Fe8CN (space group Fm-3m); AM05 (remark: doubtful: it includes the strain energy of another functional's geometry); alloy formation enthalpy from the Pm-3m parent compounds Fe4N and Fe4C: 15.33 meV atom⁻¹